First-principles data

crystal  space group  method  result
AuFr5O2Te  No. 123  r2SCAN+rVV10  electron density of states mass 0.48 m_e; effective density of conduction states at 300 K 8.4e+18 per cm³; distance to the next conduction band 1.21 eV; hole mass 2.1 m_e; hole density of states mass 7.9 m_e; effective density of valence states at 300 K 5.5e+20 per cm³
CsGa2H3P2O10  P21/c  r²SCAN  electron density of states mass 0.48 m_e; effective density of conduction states at 300 K 8.4e+18 per cm³; distance to the next conduction band 0.32 eV; hole mass 5.3 m_e; hole density of states mass 7.3 m_e; effective density of valence states at 300 K 4.9e+20 per cm³
C11H9Cl2N3O  No. 2  r2SCAN+rVV10  electron density of states mass 11 m_e; effective density of conduction states at 300 K 9.3e+20 per cm³; distance to the next conduction band 0.04 eV; hole mass 9.9 m_e; hole density of states mass 5.9 m_e; effective density of valence states at 300 K 3.6e+20 per cm³
ZIS (ZnIn2S4)  No. 111  r²SCAN  electron density of states mass 0.21 m_e; effective density of conduction states at 300 K 2.4e+18 per cm³; distance to the next conduction band 1.36 eV; hole mass 1.0 m_e; hole density of states mass 2.2 m_e; effective density of valence states at 300 K 8.4e+19 per cm³
ZnTbCsSe3  No. 63  r2SCAN+rVV10  electron density of states mass 0.88 m_e; effective density of conduction states at 300 K 2.1e+19 per cm³; distance to the next conduction band 0.24 eV; hole mass 0.67 m_e; hole density of states mass 1.2 m_e; effective density of valence states at 300 K 3.2e+19 per cm³
AlYF6  No. 225  r²SCAN  electron density of states mass 0.63 m_e; effective density of conduction states at 300 K 1.2e+19 per cm³; distance to the next conduction band 0.81 eV; hole mass 4.4 m_e; hole density of states mass 19 m_e; effective density of valence states at 300 K 2.1e+21 per cm³
Ir2EuP2  No. 154  r²SCAN  electron density of states mass 4.0 m_e; effective density of conduction states at 300 K 2e+20 per cm³; distance to the next conduction band of its spin 0.03 eV; hole mass 18 m_e; hole density of states mass 15 m_e; effective density of valence states at 300 K 1.5e+21 per cm³
RuRh2MgO6  No. 146  r²SCAN  electron density of states mass 2.6 m_e; effective density of conduction states at 300 K 1e+20 per cm³; distance to the next conduction band of its spin 0.31 eV; distance to the conduction bottom of the other spin 0.98 eV; hole mass 4.8 m_e; hole density of states mass 5.5 m_e
Ag2MgSnSe4  I-4  r2SCAN+rVV10  electron density of states mass 0.12 m_e; effective density of conduction states at 300 K 1.1e+18 per cm³; distance to the next conduction band 1.81 eV; hole mass 0.75 m_e; hole density of states mass 0.84 m_e; effective density of valence states at 300 K 1.9e+19 per cm³
C8H10Br2Cl4N6O2Pd  No. 2  r2SCAN+rVV10  electron density of states mass 19 m_e; effective density of conduction states at 300 K 2.1e+21 per cm³; distance to the next conduction band 0.76 eV; hole mass 10 m_e; hole density of states mass 10 m_e; effective density of valence states at 300 K 8.1e+20 per cm³
RbLi2ScCl6  R-3  r2SCAN+rVV10  electron density of states mass 16 m_e; effective density of conduction states at 300 K 1.6e+21 per cm³; distance to the next conduction band 0.01 eV; hole mass 3.7 m_e; hole density of states mass 8.5 m_e; effective density of valence states at 300 K 6.2e+20 per cm³
NaTlP2O7  P-1  r²SCAN  electron density of states mass 0.63 m_e; effective density of conduction states at 300 K 1.3e+19 per cm³; distance to the next conduction band 1.25 eV; hole mass 6.8 m_e; hole density of states mass 5.9 m_e; effective density of valence states at 300 K 3.6e+20 per cm³